GGA-PBEsol predicts that Ti6TaAlC4 (P-6m2, #187) has a formation energy of -0.74 eV per atom.
GGA-PBEsol gives HfTi2SiC4 (P3m1, #156) (+0.8% biaxial strain in the (0001) plane) an energy difference ΔE with respect to the unstrained lattice of 1.159 meV/atom and a half-trace of the in-plane stress tensor (compression negative) of 1.796 GPa.
MACE-MPA-0 (machine-learned potential) predicts that In3Ga2As4P (Cm) has a polycrystalline shear modulus in the Voigt-Reuss-Hill approximation of 25.59 GPa, an E_VRH of 66.87 GPa, a maximum zone-centre vibrational frequency of the computational cell of 310.4 cm^-1, a ΔE_mix vs. Imm2 Ga5As4P and Imm2 In5As4P of 18.42 meV/atom, a νH of 0.307 and a HV (empirical estimate) of 3.864 GPa.
SevenNet-l3i5 (machine-learned potential) predicts that D019 Ni3Sn (+1.6% biaxial strain in the (10-10) plane) (remark: without LO-TO splitting) has a highest Γ-point phonon frequency of 242 cm^-1.